{"formula": "monoclinic zirconium oxide", "case": "chlorine-scandium pair (ClO–ScZr), q = +2, 3-fold coordinated O site, host O–Zr bond lengths 2.05–2.16 Å", "xc": "r2SCAN", "remark": "such values missed their lab check", "O 1s binding energy shift relative to defect-free bulk in the initial-state approximation (single atom 1.9 Å from the defect centre) [eV]": 2.63, "O 1s binding energy shift relative to defect-free bulk in the initial-state approximation (single atom 2.3 Å from the defect centre) [eV]": 0.41, "O 1s binding energy shift relative to defect-free bulk in the initial-state approximation (single atom 2.4 Å from the defect centre) [eV]": 0.13, "O 1s binding energy shift relative to defect-free bulk in the initial-state approximation (single atom 2.8 Å from the defect centre) [eV]": 0.92, "O 1s binding energy shift relative to defect-free bulk in the initial-state approximation (single atom 2.9 Å from the defect centre) [eV]": 0.32, "O 1s binding energy shift relative to defect-free bulk in the initial-state approximation (single atom 3.0 Å from the defect centre) [eV]": 0.30}
{"formula": "monoclinic HfO2", "sg": "P21/c", "case": "S on O's site next to Sr on Hf's site, charge -2, on the O site with 3 Hf at 2.04 to 2.14 Å", "xc": "r2SCAN", "remark": "such values missed their lab check", "oxygen 1s initial-state core-level shift (CLS) in binding energy with respect to the pristine crystal, for the one atom with the lower value among 2 inequivalent types 2.3 Å from the center of the defect [eV]": -0.83, "O 1s BE shift vs. defect-free bulk in the initial-state approximation (single atom 2.3 Å from the defect centre, higher-valued of 2 environments at this distance) [eV]": -0.76, "O 1s binding energy shift relative to defect-free bulk in the initial-state approximation (single atom 2.4 Å from the defect centre) [eV]": -0.90, "O 1s binding energy shift relative to defect-free bulk in the initial-state approximation (single atom 2.8 Å from the defect centre) [eV]": -1.01, "O 1s binding energy shift relative to defect-free bulk in the initial-state approximation (single atom 3.0 Å from the defect centre) [eV]": -0.53, "oxygen 1s initial-state core-level shift (CLS) in binding energy with respect to the pristine crystal, for the one atom with the lower value among 2 inequivalent types 3.5 Å from the center of the defect [eV]": -0.77}